DFT results

RPBE//rev-vdW-DF2 gives CCCHC(O)CO(ads) → CCCHC(C)O(ads) + O(ads) on the Rh(100) surface (remark: not checked against measurements) an energy of reaction with all species adsorbed separately of 0.22 eV.